DFT results

r2SCAN predicts that CuVO$_3$ [No. 161] has a net magnetic moment μ of 0.00 μB/atom.
r2SCAN gives CaNi$_3$Ga$_2$ [No. 191] a formation energy from the elements of -0.46 eV atom⁻¹.
r2SCAN+D4, averaged at 300 K predicts that BiCdO$_2$Br [No. 63] has a direction-averaged hole mass of 1.52 m_0.
r2SCAN predicts that LiReO$_4$ [No. 88] has a static k value of 11.7.
PBEsol predicts that RuBe [No. 221] has a cell volume per atom of 10.5 Å³/atom.
r2SCAN+rVV10 predicts that SnSbTe [No. 164] has a theoretical density of 6.28 g/cc, an E$_{compound}$ − E$_{competing}$ phases of 13 meV per atom, an E$_{coh}$ per atom of 3.10 eV atom⁻¹ and a density of states at the Fermi energy of 0.03 per eV per atom.
r2SCAN predicts that Na$_3$MoO$_3$F$_3$ [No. 146] has a proportion of κ$_L$ due to wave-like phonon tunnelling at 300 K (Boltzmann equation, r2SCAN) of 16 %, a highest-to-lowest directional ratio of lattice thermal conductivity κ$_l$ at 300 K obtained by solving the BTE with r2SCAN force constants of 1.25, a κ$_{lat}$ along the lowest-conductivity axis (T = 300 K, BTE, r²SCAN) of 1.79 W/m-K, an average phonon broadening relative to mode frequency at 300 K from the BTE with the r2SCAN functional of 4.3 %, a lattice thermal conductivity along the most conductive direction at 300 K (BTE, r2SCAN) of 2.24 W/m-K and a phonon MFP at 50% of cumulative κ$_L$ at 300 K from the Boltzmann transport equation with r2SCAN of 13.4 nm.
r2SCAN predicts that YZrAs$_2$ [No. 166] has a net magnetic moment μ of 0.00 μB/atom.
HSE06 gives PdAl$_2$S$_4$ [No. 87] a theoretical E$_g$^dir of 2.95 eV.
r2SCAN predicts that Ra2BiTaO6 [R-3] has a cell volume per atom of 16.3 Å³/atom.
r2SCAN predicts that Pr$_4$Sc$_3$Rh$_5$O$_{18}$ [No. 4] (without spin polarization) has a theoretical density of 7.03 g/cc.
r2SCAN gives Al3O3N [R-3m] a net magnetic moment μ of 0.00 μB/atom.